{"formula": "hydrogen-terminated silicon (110) with one Si-H bond per top-layer atom", "case": "etch step (*Si)(*SiH)2SiH + HF(g) + HF(g) → (*Si)(*SiH)2SiF + HF(g) + H2(g) (HF replacing H, with a second HF as the proton's relay), 1.25 nm² cell", "xc": "HSE06-D3(BJ)//r2SCAN+rVV10 with a CCSD(T) cluster correction", "remark": "not checked against measurements", "combined adsorption energy E_ads of both molecules in the pre-reaction complex (negative if favourable) [eV]": -0.39, "energy of reaction for infinitely separated reactants and products [eV]": -0.91, "ΔE (separated reactants → adsorbed products) [eV]": -1.21, "total desorption energy of the two gaseous products [eV]": 0.30}